First-principles data

GGA-PBE run on molybdenum ditelluride (MoTe2), two-dimensional crystal finished: WF = 4.43 eV
PET-OMat-S (machine-learned potential) run on La2FeAlO6 (space group R-3), +2.4% uniaxial strain along [1-100] finished: average volume per atom = 11.9 Å³/atom